Relaxed structures from a DFT study of interstitial Ni at the Si core of the basal 90° Shockley partial in SiC (P63mc)

They can include metastable forms and reference structures, such as a clean host or a free molecule. Learned potentials proposed many of the starting structures, and made any amorphous part.

The defect in the dipole's cell (C448NiSi448, charge -2), relaxed in r2SCAN:
897
Lattice="19.5304 -20.1947 -1.4829 17.7455 20.1947 1.5496 0 0 12.3107" pbc="T T T"
C 7.017 -2.983 -0.08
C 27.972 -2.699 -0.061
Si 5.341 -2.255 -0.094
C 19.132 -17.961 0.004
Si 20.921 -17.34 -0.009
C 15.727 -15.38 0.025
C 21 -15.446 0.008
Si 17.489 -14.778 0.02
Si 22.787 -14.824 0.007
C 17.514 -12.89 0.029
C 22.821 -12.919 0.027
Si 15.742 -12.272 0.031
Si 21.047 -12.283 0.028
Si 26.391 -12.309 0.046
C 10.427 -10.424 0.03
C 15.736 -10.392 0.041
C 21.05 -10.39 0.04
C 26.396 -10.394 0.048
Si 13.96 -9.782 0.041
Si 19.269 -9.757 0.043
Si 24.612 -9.749 0.044
C 8.646 -7.959 0.007
Si 10.417 -7.364 0.039
C 26.338 -5.285 0.05
Si 6.937 -4.858 -0.029
Si 28.123 -4.606 0.02
C 33.789 -2.798 0.016
Si 26.093 -2.093 0.007
Si 32.015 -2.144 0.025
C 13.935 -7.902 0.053
C 19.24 -7.863 0.054
C 24.597 -7.842 0.05
C 29.969 -7.814 0.053
Si 15.689 -7.259 0.059
Si 21.011 -7.23 0.054
Si 26.378 -7.186 0.051
C 10.409 -5.513 0.062
C 15.634 -5.375 0.077
C 20.949 -5.342 0.063
C 31.805 -5.295 0.053
Si 12.134 -4.822 0.081
Si 17.381 -4.727 0.074
Si 22.717 -4.693 0.06
C 12.08 -2.935 0.125
C 17.262 -2.835 0.088
C 22.588 -2.802 0.065
Si 15.471 -2.218 0.107
Si 20.771 -2.186 0.074
C 15.242 -0.332 0.133
C 20.55 -0.303 0.082
C 25.751 -0.24 0.053
C 32.223 -0.225 0.076
Si 18.754 0.322 0.093
Si 10.319 -2.41 0.154
Si 13.421 0.28 0.187
C 9.897 -0.575 0.451
Ni 30.227 -0.966 1.117
C 8.312 -0.56 1.106
Si 7.893 -2.394 1.445
C 2.949 -0.317 1.436
Si 4.77 0.293 1.38
C 4.951 2.185 1.443
Si 6.786 2.77 1.445
C 23.669 -15.468 1.542
Si 7.766 -7.359 1.54
C 7.78 -5.5 1.524
C 4.448 -2.878 1.458
Si 2.726 -2.213 1.468
C 28.309 -0.171 1.489
Si 36.715 0.34 1.545
Si 28.183 2.973 1.547
C 6.828 4.679 1.498
Si 10.428 10.452 1.544
C 15.801 12.315 1.538
C 21.101 12.28 1.537
Si 17.585 12.936 1.535
Si 22.873 12.881 1.538
Si 12.237 13 1.54
C 17.65 14.828 1.52
C 22.912 14.759 1.517
Si 14.101 15.504 1.523
Si 19.44 15.453 1.512
C 19.571 17.35 1.486
Si 17.828 18 1.497
Si 18.28 -17.319 1.551
C 18.352 -15.427 1.556
Si 14.849 -14.76 1.565
Si 20.127 -14.805 1.552
C 14.865 -12.88 1.57
C 20.161 -12.907 1.566
C 25.493 -12.943 1.578
Si 13.091 -12.278 1.571
Si 18.391 -12.275 1.571
Si 23.715 -12.293 1.571
C 13.087 -10.408 1.577
C 18.389 -10.388 1.581
C 23.721 -10.392 1.581
Si 11.31 -9.815 1.571
Si 16.611 -9.763 1.583
Si 21.938 -9.754 1.582
Si 27.289 -9.739 1.59
C 11.298 -7.95 1.579
C 16.581 -7.874 1.595
C 21.914 -7.854 1.591
C 27.287 -7.816 1.59
Si 13.048 -7.302 1.593
Si 18.343 -7.242 1.596
Si 23.692 -7.212 1.591
Si 29.073 -7.147 1.588
C 13.012 -5.427 1.616
C 18.28 -5.356 1.609
C 23.638 -5.318 1.598
C 29.066 -5.209 1.58
Si 9.541 -4.922 1.602
Si 14.744 -4.753 1.62
Si 20.039 -4.713 1.606
Si 25.417 -4.655 1.597
Si 30.902 -4.571 1.578
C 14.642 -2.859 1.646
C 19.911 -2.822 1.614
C 25.302 -2.755 1.607
C 31.143 -2.693 1.574
Si 18.11 -2.2 1.626
Si 23.45 -2.156 1.609
Si 34.697 -2.173 1.569
Si 28.521 -2.034 1.568
C 17.899 -0.315 1.634
C 23.193 -0.28 1.624
C 34.926 -0.278 1.565
Si 21.403 0.334 1.621
Si 26.564 0.432 1.593
C 10.51 2.087 1.646
C 15.93 2.204 1.632
C 21.241 2.227 1.604
C 26.456 2.314 1.577
C 31.674 2.411 1.579
Si 12.302 2.773 1.639
Si 17.696 2.838 1.614
Si 22.989 2.864 1.594
Si 33.428 2.941 1.57
C 12.237 4.677 1.598
C 17.611 4.728 1.592
C 22.921 4.753 1.582
C 28.185 4.839 1.563
Si 8.632 5.293 1.561
Si 14.02 5.337 1.593
Si 19.38 5.363 1.585
Si 24.672 5.408 1.578
Si 29.95 5.442 1.571
C 8.639 7.224 1.554
C 13.991 7.245 1.573
C 19.338 7.257 1.571
C 24.644 7.286 1.572
C 29.955 7.316 1.578
Si 12.205 7.874 1.567
Si 17.559 7.882 1.569
Si 22.873 7.882 1.569
Si 28.179 7.907 1.575
C 12.205 9.787 1.552
C 17.55 9.773 1.555
C 22.857 9.759 1.558
Si 15.776 10.415 1.552
Si 21.091 10.391 1.553
Si 26.397 10.369 1.566
C 9.558 -3.091 1.665
Si 12.862 -2.26 1.672
Si 16.095 0.31 1.66
C 12.571 -0.377 1.754
Si 31.566 0.581 1.764
Si 10.704 0.186 1.889
Si 7.497 0.207 2.755
C 5.63 -0.36 2.889
Si 29.366 0.548 2.872
Si 6.937 -4.858 3.049
C 7.017 -2.983 2.998
Si 5.341 -2.255 2.984
C 0.292 -0.298 3.016
Si 2.094 0.323 2.987
C 7.692 2.106 2.974
C 2.262 2.217 3.007
Si 4.069 2.829 2.992
Si 5.938 5.337 3.039
Si 22.075 15.419 3.048
C 16.923 17.368 3.042
C 19.137 -17.962 3.086
Si 20.923 -17.341 3.071
C 15.705 -15.414 3.099
C 21.001 -15.446 3.087
Si 17.475 -14.796 3.097
Si 22.788 -14.823 3.086
C 17.507 -12.901 3.106
C 22.821 -12.919 3.106
Si 15.74 -12.273 3.111
Si 21.047 -12.283 3.107
Si 26.392 -12.308 3.124
C 10.427 -10.424 3.106
C 15.736 -10.393 3.12
C 21.05 -10.39 3.119
C 26.397 -10.394 3.126
Si 13.96 -9.783 3.119
Si 19.27 -9.757 3.122
Si 24.614 -9.748 3.122
C 8.646 -7.959 3.084
C 13.935 -7.902 3.131
C 19.24 -7.863 3.133
C 24.6 -7.839 3.129
C 29.97 -7.811 3.128
Si 10.417 -7.364 3.117
Si 15.689 -7.26 3.137
Si 21.011 -7.23 3.133
Si 26.382 -7.182 3.13
C 10.409 -5.513 3.139
C 20.949 -5.342 3.142
C 26.347 -5.278 3.137
C 31.808 -5.286 3.109
Si 22.717 -4.692 3.141
Si 28.137 -4.604 3.141
C 22.586 -2.804 3.149
C 33.791 -2.799 3.123
Si 32.024 -2.11 3.113
Si 34.139 0.364 3.134
C 23.867 2.253 3.132
C 34.256 2.262 3.109
C 29.048 2.383 3.07
Si 9.547 2.696 3.139
Si 20.354 2.848 3.141
Si 25.592 2.922 3.125
Si 30.794 2.993 3.115
C 9.531 4.631 3.117
C 14.933 4.714 3.136
C 20.272 4.736 3.125
C 25.555 4.801 3.11
C 30.827 4.852 3.119
Si 11.322 5.303 3.128
Si 16.709 5.356 3.128
Si 22.034 5.373 3.119
Si 27.31 5.437 3.106
C 11.312 7.227 3.107
C 16.67 7.255 3.111
C 21.995 7.262 3.108
C 27.298 7.309 3.111
Si 9.532 7.875 3.093
Si 14.884 7.88 3.109
Si 20.221 7.879 3.107
Si 25.523 7.894 3.109
C 9.536 9.796 3.082
C 14.881 9.779 3.093
C 20.208 9.765 3.094
C 25.512 9.761 3.104
Si 13.104 10.431 3.088
Si 18.439 10.405 3.091
Si 23.74 10.375 3.096
C 13.126 12.341 3.076
C 18.459 12.3 3.076
C 23.74 12.252 3.081
Si 20.236 12.916 3.073
Si 14.919 12.957 3.074
C 20.295 14.806 3.054
C 14.981 14.851 3.062
Si 16.784 15.473 3.057
C 15.634 -5.376 3.154
Si 12.134 -4.822 3.159
Si 17.381 -4.727 3.152
C 12.08 -2.935 3.202
C 17.261 -2.835 3.166
C 28.016 -2.686 3.202
Si 10.319 -2.41 3.232
Si 15.471 -2.218 3.185
Si 20.77 -2.186 3.153
Si 26.135 -2.087 3.189
C 15.242 -0.332 3.21
C 20.544 -0.305 3.155
C 25.865 -0.219 3.195
C 32.411 -0.236 3.188
Si 18.752 0.322 3.167
Si 24.05 0.363 3.169
C 13.241 2.173 3.189
C 18.595 2.216 3.153
Si 15.015 2.821 3.168
Si 13.421 0.28 3.264
C 9.896 -0.576 3.529
C 8.312 -0.56 4.184
C 4.449 -2.878 4.536
Si 7.893 -2.394 4.523
Si 2.727 -2.214 4.547
C 2.95 -0.317 4.516
Si 4.771 0.293 4.459
C 4.952 2.185 4.522
Si 6.786 2.77 4.523
Si 18.263 -17.329 4.625
C 23.669 -15.469 4.621
C 18.343 -15.436 4.633
Si 14.837 -14.779 4.64
Si 20.121 -14.809 4.629
C 14.861 -12.892 4.647
C 20.157 -12.91 4.643
Si 13.091 -12.277 4.649
Si 18.387 -12.281 4.647
Si 23.716 -12.292 4.649
Si 11.311 -9.816 4.649
Si 7.766 -7.359 4.617
C 7.78 -5.501 4.602
C 31.012 -2.748 4.639
Si 29.206 -2.031 4.62
C 29.688 -0.197 4.558
Si 36.732 0.338 4.639
C 31.613 2.288 4.643
Si 33.383 2.889 4.645
Si 28.182 2.966 4.629
C 6.828 4.679 4.576
C 28.189 4.84 4.637
Si 8.632 5.293 4.638
C 8.639 7.225 4.632
C 13.991 7.246 4.65
C 19.338 7.258 4.648
C 24.645 7.285 4.646
Si 12.205 7.875 4.644
Si 17.559 7.882 4.647
Si 22.873 7.882 4.645
C 12.205 9.787 4.628
C 17.55 9.773 4.632
C 22.858 9.758 4.636
Si 15.776 10.415 4.629
Si 21.091 10.391 4.631
Si 26.396 10.369 4.643
Si 10.428 10.454 4.619
C 15.801 12.316 4.614
C 21.101 12.28 4.615
Si 17.586 12.935 4.612
Si 22.873 12.881 4.615
Si 12.237 13.004 4.606
C 17.651 14.826 4.597
C 22.912 14.759 4.595
Si 14.104 15.507 4.6
Si 19.441 15.452 4.59
C 19.573 17.349 4.565
Si 17.831 17.999 4.578
C 25.493 -12.942 4.656
C 13.087 -10.408 4.655
C 18.387 -10.392 4.658
C 23.723 -10.389 4.66
Si 16.611 -9.764 4.661
Si 21.939 -9.753 4.66
Si 27.29 -9.739 4.668
C 11.298 -7.951 4.656
C 16.581 -7.874 4.673
C 21.916 -7.853 4.67
C 27.291 -7.816 4.668
Si 13.048 -7.302 4.671
Si 18.343 -7.242 4.674
Si 23.695 -7.209 4.67
Si 29.077 -7.159 4.67
C 13.012 -5.427 4.693
C 18.28 -5.355 4.687
C 23.641 -5.317 4.678
C 29.088 -5.235 4.665
Si 9.541 -4.923 4.68
Si 14.744 -4.753 4.697
Si 20.038 -4.712 4.684
Si 25.418 -4.646 4.681
Si 30.926 -4.639 4.652
C 9.559 -3.091 4.742
C 14.642 -2.859 4.723
C 19.91 -2.822 4.692
C 25.283 -2.756 4.706
Si 12.862 -2.26 4.75
Si 18.11 -2.2 4.703
Si 23.444 -2.155 4.696
Si 34.707 -2.176 4.652
C 17.898 -0.315 4.71
C 23.178 -0.282 4.687
C 34.96 -0.284 4.668
Si 16.094 0.31 4.737
Si 21.397 0.334 4.687
Si 31.477 0.383 4.667
C 10.51 2.087 4.724
C 15.93 2.205 4.709
C 21.241 2.228 4.678
C 26.439 2.367 4.669
Si 12.302 2.773 4.717
Si 17.696 2.838 4.691
Si 22.99 2.866 4.672
C 12.237 4.677 4.675
C 17.611 4.729 4.669
C 22.92 4.754 4.657
Si 14.021 5.337 4.671
Si 19.38 5.363 4.662
Si 24.674 5.405 4.651
Si 29.948 5.448 4.657
C 29.955 7.321 4.66
Si 28.179 7.908 4.652
C 12.571 -0.377 4.831
Si 26.636 0.493 4.822
Si 10.704 0.186 4.966
Si 7.497 0.207 5.833
C 5.63 -0.36 5.968
Si 20.916 -17.343 6.147
Si 6.937 -4.858 6.126
C 7.018 -2.984 6.076
Si 5.342 -2.256 6.062
C 0.302 -0.301 6.105
Si 2.098 0.322 6.071
Si 28.753 0.509 6.102
C 7.692 2.106 6.052
C 2.262 2.216 6.087
Si 4.07 2.829 6.071
Si 5.938 5.337 6.117
C 13.124 12.342 6.149
C 14.982 14.847 6.14
C 20.295 14.805 6.132
Si 22.075 15.419 6.126
Si 16.786 15.47 6.135
C 16.929 17.364 6.126
C 19.123 -17.966 6.16
C 15.701 -15.421 6.176
C 20.996 -15.449 6.164
Si 17.47 -14.8 6.173
Si 22.785 -14.825 6.163
C 17.505 -12.905 6.184
C 22.819 -12.92 6.183
Si 15.738 -12.277 6.187
Si 21.045 -12.285 6.184
Si 26.392 -12.308 6.201
C 10.428 -10.425 6.184
C 15.735 -10.396 6.196
C 21.05 -10.39 6.196
C 26.398 -10.393 6.204
Si 13.96 -9.783 6.196
Si 19.269 -9.759 6.199
Si 24.618 -9.742 6.2
C 8.646 -7.96 6.162
C 13.935 -7.902 6.208
C 19.241 -7.864 6.211
C 24.609 -7.829 6.206
C 29.972 -7.82 6.208
Si 10.417 -7.365 6.194
Si 15.689 -7.26 6.214
Si 21.012 -7.229 6.21
Si 26.395 -7.167 6.207
C 10.409 -5.513 6.217
C 15.633 -5.376 6.232
C 20.949 -5.341 6.22
C 26.373 -5.251 6.21
C 31.814 -5.31 6.196
Si 12.134 -4.822 6.236
Si 17.38 -4.726 6.229
Si 22.718 -4.69 6.219
Si 28.174 -4.55 6.198
C 17.26 -2.835 6.243
C 22.582 -2.802 6.228
C 33.754 -2.805 6.184
C 28.169 -2.58 6.185
Si 20.769 -2.185 6.231
Si 31.975 -2.139 6.188
Si 26.189 -2.047 6.226
C 20.544 -0.303 6.23
C 32.29 -0.259 6.202
Si 18.752 0.323 6.243
Si 24.001 0.359 6.241
Si 34.073 0.352 6.187
C 18.595 2.217 6.23
C 34.231 2.246 6.182
C 23.856 2.255 6.211
C 29.019 2.378 6.162
Si 9.548 2.696 6.216
Si 15.015 2.821 6.245
Si 20.353 2.848 6.218
Si 25.578 2.942 6.206
Si 30.768 2.929 6.182
C 9.532 4.631 6.195
C 14.933 4.714 6.214
C 20.272 4.737 6.202
C 25.548 4.817 6.193
C 30.82 4.814 6.189
Si 11.323 5.303 6.206
Si 16.709 5.356 6.206
Si 22.034 5.373 6.196
Si 27.308 5.438 6.181
C 11.312 7.227 6.185
C 16.67 7.256 6.188
C 21.995 7.263 6.186
C 27.297 7.311 6.187
Si 9.533 7.875 6.17
Si 14.885 7.88 6.186
Si 20.222 7.88 6.184
Si 25.522 7.894 6.185
C 9.537 9.796 6.159
C 14.881 9.779 6.17
C 20.208 9.765 6.172
C 25.511 9.762 6.181
Si 13.103 10.431 6.163
Si 18.439 10.404 6.169
Si 23.739 10.376 6.173
C 18.459 12.3 6.153
C 23.739 12.252 6.158
Si 20.236 12.916 6.151
Si 14.92 12.955 6.151
C 12.08 -2.935 6.28
Si 10.319 -2.41 6.309
Si 15.47 -2.218 6.262
C 15.241 -0.332 6.287
C 25.727 -0.23 6.275
Si 13.421 0.28 6.341
C 13.241 2.173 6.267
C 9.897 -0.576 6.607
C 8.312 -0.56 7.261
Si 4.772 0.293 7.539
C 4.45 -2.878 7.614
Si 7.893 -2.394 7.601
Si 2.728 -2.214 7.625
C 2.952 -0.318 7.598
C 29.679 -0.19 7.641
C 4.952 2.185 7.6
Si 6.787 2.77 7.601
C 19.575 17.348 7.645
Si 18.257 -17.331 7.701
C 23.668 -15.47 7.697
C 18.34 -15.437 7.71
Si 14.839 -14.778 7.716
Si 20.119 -14.81 7.706
C 14.862 -12.892 7.724
C 20.156 -12.911 7.72
C 25.492 -12.943 7.733
Si 13.092 -12.279 7.724
Si 18.385 -12.282 7.724
Si 23.716 -12.291 7.725
C 13.087 -10.409 7.732
C 18.387 -10.393 7.735
C 23.724 -10.388 7.735
Si 11.311 -9.816 7.726
Si 16.61 -9.765 7.737
Si 21.94 -9.752 7.736
Si 27.29 -9.738 7.745
C 11.298 -7.951 7.734
C 21.919 -7.851 7.746
C 27.292 -7.814 7.745
Si 7.766 -7.359 7.695
Si 13.048 -7.302 7.749
Si 23.698 -7.205 7.746
Si 29.076 -7.156 7.744
C 7.78 -5.501 7.679
C 29.088 -5.227 7.737
Si 30.924 -4.647 7.736
C 31.01 -2.757 7.728
Si 34.681 -2.18 7.723
Si 29.211 -2.018 7.715
C 34.913 -0.287 7.726
Si 36.705 0.335 7.707
Si 31.427 0.381 7.721
C 31.607 2.277 7.719
C 26.431 2.375 7.741
Si 22.985 2.867 7.748
Si 33.37 2.881 7.72
Si 28.17 2.986 7.708
C 6.828 4.679 7.654
C 17.611 4.728 7.747
C 22.918 4.756 7.737
C 28.184 4.855 7.72
Si 8.632 5.293 7.716
Si 14.021 5.337 7.748
Si 19.38 5.363 7.74
Si 24.669 5.416 7.73
Si 29.95 5.438 7.728
C 8.639 7.225 7.709
C 13.992 7.245 7.728
C 19.338 7.258 7.726
C 24.642 7.292 7.725
C 29.957 7.315 7.734
Si 12.205 7.874 7.721
Si 17.56 7.881 7.725
Si 22.872 7.885 7.723
Si 28.18 7.906 7.728
C 12.207 9.786 7.705
C 17.55 9.773 7.71
C 22.856 9.76 7.714
Si 10.429 10.449 7.699
Si 15.776 10.413 7.707
Si 21.09 10.392 7.709
Si 26.396 10.368 7.721
C 15.801 12.314 7.692
C 21.101 12.28 7.693
Si 17.586 12.934 7.69
Si 22.873 12.881 7.693
Si 12.241 12.988 7.689
C 17.651 14.825 7.676
C 22.912 14.759 7.673
Si 14.102 15.495 7.677
Si 19.441 15.451 7.668
Si 17.833 17.998 7.658
C 16.58 -7.875 7.75
Si 18.342 -7.242 7.751
C 13.012 -5.427 7.771
C 18.279 -5.356 7.764
C 23.648 -5.312 7.752
Si 9.541 -4.923 7.757
Si 14.744 -4.753 7.775
Si 20.037 -4.712 7.76
Si 25.431 -4.637 7.75
C 9.559 -3.091 7.82
C 14.642 -2.859 7.801
C 19.905 -2.822 7.767
C 25.321 -2.752 7.755
Si 12.862 -2.26 7.828
Si 18.107 -2.2 7.78
Si 23.46 -2.15 7.761
C 17.898 -0.315 7.788
C 23.155 -0.283 7.772
Si 16.094 0.311 7.814
Si 21.386 0.334 7.771
Si 26.662 0.488 7.783
C 10.51 2.087 7.801
C 15.93 2.205 7.787
C 21.235 2.229 7.758
Si 12.303 2.773 7.795
Si 17.696 2.838 7.769
C 12.237 4.677 7.753
C 12.572 -0.376 7.909
Si 10.704 0.186 8.044
Si 7.498 0.207 8.911
C 5.632 -0.361 9.046
Si 5.342 -2.256 9.14
Si 2.087 0.323 9.145
C 7.693 2.106 9.129
Si 4.067 2.828 9.147
C 19.124 -17.964 9.236
Si 20.916 -17.343 9.223
C 20.997 -15.448 9.24
Si 22.785 -14.824 9.239
C 8.646 -7.96 9.24
Si 6.937 -4.858 9.204
C 7.018 -2.984 9.153
Si 28.784 0.515 9.159
C 2.258 2.215 9.162
C 29.027 2.393 9.241
Si 5.937 5.336 9.194
Si 9.533 7.874 9.248
C 9.536 9.794 9.237
C 14.882 9.777 9.248
C 20.207 9.765 9.25
Si 13.105 10.426 9.243
Si 18.439 10.404 9.247
C 13.127 12.334 9.23
C 18.459 12.299 9.232
C 23.739 12.253 9.236
Si 20.236 12.916 9.229
Si 14.92 12.952 9.23
C 14.98 14.845 9.218
C 20.295 14.805 9.211
Si 22.075 15.418 9.204
Si 16.783 15.47 9.212
C 16.912 17.366 9.197
C 15.702 -15.418 9.255
Si 17.472 -14.798 9.252
C 17.505 -12.903 9.262
C 22.82 -12.92 9.259
Si 15.739 -12.275 9.264
Si 21.046 -12.284 9.26
Si 26.392 -12.308 9.278
C 10.427 -10.424 9.263
C 15.735 -10.395 9.274
C 21.05 -10.39 9.272
C 26.398 -10.394 9.28
Si 13.96 -9.783 9.274
Si 19.269 -9.758 9.275
Si 24.617 -9.743 9.277
C 13.935 -7.902 9.286
C 19.24 -7.863 9.287
C 24.607 -7.83 9.284
C 29.971 -7.821 9.283
Si 10.417 -7.364 9.272
Si 15.689 -7.26 9.291
Si 21.011 -7.23 9.286
Si 26.393 -7.169 9.284
C 10.409 -5.513 9.295
C 15.634 -5.376 9.309
C 20.947 -5.342 9.295
C 26.371 -5.256 9.285
C 31.814 -5.316 9.276
Si 12.134 -4.822 9.314
Si 17.38 -4.726 9.307
Si 22.716 -4.692 9.291
Si 28.171 -4.555 9.273
C 17.261 -2.834 9.322
C 22.576 -2.805 9.29
C 33.751 -2.807 9.265
C 28.164 -2.593 9.263
Si 15.471 -2.218 9.34
Si 20.765 -2.185 9.302
Si 26.188 -2.058 9.285
Si 31.97 -2.142 9.266
C 20.535 -0.304 9.311
C 32.272 -0.26 9.268
C 25.774 -0.234 9.317
Si 18.748 0.323 9.323
Si 24.017 0.354 9.3
Si 34.052 0.351 9.262
C 13.241 2.173 9.345
C 18.593 2.217 9.309
C 34.224 2.244 9.259
C 23.855 2.253 9.286
Si 9.548 2.696 9.294
Si 15.016 2.821 9.323
Si 20.351 2.849 9.296
Si 25.571 2.95 9.268
Si 30.772 2.934 9.254
C 9.532 4.631 9.272
C 14.933 4.714 9.292
C 20.272 4.737 9.281
C 25.544 4.824 9.269
C 30.825 4.818 9.266
Si 11.323 5.303 9.283
Si 16.709 5.356 9.284
Si 22.033 5.374 9.274
Si 27.304 5.449 9.257
C 11.312 7.227 9.262
C 16.671 7.255 9.266
C 21.995 7.263 9.265
C 27.295 7.318 9.266
Si 14.885 7.878 9.264
Si 20.222 7.88 9.263
Si 25.521 7.897 9.265
C 25.51 9.763 9.26
Si 23.739 10.376 9.251
C 12.08 -2.935 9.358
Si 10.319 -2.41 9.387
C 15.243 -0.332 9.365
Si 13.422 0.28 9.419
C 9.897 -0.576 9.684
C 8.313 -0.56 10.339
Si 4.77 0.293 10.614
C 4.448 -2.878 10.691
Si 7.893 -2.394 10.678
Si 2.725 -2.214 10.701
C 2.949 -0.317 10.67
C 29.681 -0.221 10.722
C 4.951 2.185 10.676
Si 6.786 2.77 10.678
C 6.828 4.679 10.731
Si 19.44 15.452 10.745
C 19.571 17.35 10.719
Si 17.827 17.999 10.73
C 18.025 19.895 10.726
Si 18.268 -17.325 10.778
C 23.668 -15.469 10.774
C 18.347 -15.431 10.788
Si 14.843 -14.771 10.795
Si 20.123 -14.807 10.782
C 14.862 -12.887 10.802
C 20.159 -12.909 10.797
C 25.493 -12.943 10.811
Si 13.091 -12.277 10.802
Si 18.39 -12.276 10.8
Si 23.715 -12.292 10.802
C 13.087 -10.408 10.81
C 18.388 -10.389 10.811
C 23.722 -10.39 10.812
Si 11.311 -9.815 10.804
Si 16.611 -9.763 10.814
Si 21.938 -9.754 10.813
Si 27.289 -9.741 10.822
C 11.298 -7.951 10.812
C 16.581 -7.874 10.828
C 21.914 -7.854 10.823
C 27.288 -7.819 10.823
Si 7.767 -7.359 10.773
Si 13.048 -7.302 10.826
Si 18.343 -7.242 10.828
Si 23.692 -7.212 10.823
Si 29.074 -7.162 10.819
C 7.78 -5.501 10.757
C 13.012 -5.427 10.849
C 18.28 -5.355 10.842
C 23.636 -5.321 10.827
C 29.083 -5.24 10.811
Si 9.541 -4.923 10.835
Si 20.039 -4.712 10.838
Si 25.412 -4.652 10.818
Si 30.923 -4.653 10.817
C 19.911 -2.821 10.847
C 25.266 -2.768 10.796
C 31.013 -2.768 10.81
Si 23.437 -2.155 10.821
Si 34.693 -2.176 10.795
Si 29.202 -2.053 10.805
C 23.161 -0.283 10.838
C 34.89 -0.28 10.81
Si 21.389 0.335 10.845
Si 36.694 0.339 10.787
Si 31.429 0.387 10.801
Si 26.65 0.522 10.83
C 21.236 2.229 10.836
C 31.605 2.28 10.798
C 26.428 2.393 10.802
Si 17.696 2.838 10.848
Si 22.986 2.866 10.824
Si 33.373 2.885 10.799
Si 28.171 3.01 10.77
C 12.237 4.677 10.831
C 17.611 4.728 10.826
C 22.919 4.755 10.815
C 28.186 4.866 10.795
Si 8.632 5.293 10.794
Si 14.021 5.337 10.826
Si 19.38 5.363 10.818
Si 24.671 5.41 10.811
Si 29.954 5.445 10.801
C 8.639 7.224 10.787
C 13.992 7.245 10.806
C 19.338 7.257 10.804
C 24.644 7.288 10.807
C 29.957 7.319 10.811
Si 12.205 7.873 10.8
Si 17.559 7.881 10.803
Si 22.872 7.883 10.802
Si 28.18 7.907 10.807
C 12.207 9.785 10.784
C 17.55 9.773 10.788
C 22.857 9.759 10.792
Si 10.429 10.448 10.775
Si 15.776 10.413 10.785
Si 21.091 10.392 10.786
Si 26.397 10.369 10.799
C 15.8 12.314 10.771
C 21.101 12.28 10.771
Si 17.585 12.935 10.768
Si 22.873 12.881 10.771
Si 12.241 12.985 10.768
C 17.65 14.826 10.753
C 22.912 14.759 10.751
Si 14.1 15.494 10.757
Si 14.744 -4.753 10.853
C 9.559 -3.091 10.898
C 14.642 -2.859 10.879
Si 12.862 -2.26 10.905
Si 18.11 -2.2 10.859
C 17.899 -0.315 10.869
Si 16.095 0.31 10.894
C 10.51 2.087 10.879
C 15.93 2.205 10.865
Si 12.303 2.773 10.873
C 12.571 -0.376 10.987
Si 10.704 0.186 11.121
Si 7.497 0.207 11.987
C 5.63 -0.36 12.122
Si 28.688 0.562 12.062
C 0.288 -0.299 12.246
Si 2.09 0.323 12.219
C 7.692 2.106 12.206
C 2.259 2.216 12.238
Si 4.068 2.829 12.224
C 34.235 2.258 12.339
C 29.029 2.382 12.312
Si 30.786 2.944 12.334
C 30.822 4.822 12.342
Si 5.938 5.336 12.272
Si 27.307 5.443 12.34
C 11.312 7.226 12.34
C 16.67 7.255 12.344
C 21.995 7.262 12.343
C 27.296 7.313 12.346
Si 9.533 7.874 12.326
Si 14.885 7.879 12.342
Si 20.222 7.879 12.341
Si 25.522 7.896 12.344
C 9.536 9.795 12.315
C 14.881 9.778 12.327
C 20.208 9.765 12.328
C 25.511 9.762 12.338
Si 13.103 10.429 12.323
Si 18.439 10.404 12.324
Si 23.739 10.376 12.329
C 13.124 12.339 12.313
C 18.459 12.3 12.309
C 23.74 12.252 12.314
Si 20.236 12.916 12.306
Si 14.919 12.954 12.309
C 14.979 14.847 12.297
C 20.294 14.806 12.288
Si 22.074 15.419 12.281
Si 16.782 15.472 12.29
C 16.92 17.369 12.27
Si 24.003 0.356 12.369
Si 34.042 0.368 12.362
C 13.241 2.173 12.423
C 18.595 2.216 12.388
C 23.859 2.253 12.365
Si 9.547 2.696 12.371
Si 15.015 2.821 12.401
Si 20.353 2.848 12.375
Si 25.584 2.931 12.351
C 9.532 4.63 12.35
C 14.933 4.714 12.369
C 20.272 4.736 12.359
C 25.551 4.807 12.353
Si 11.322 5.303 12.361
Si 16.709 5.356 12.361
Si 22.034 5.372 12.353
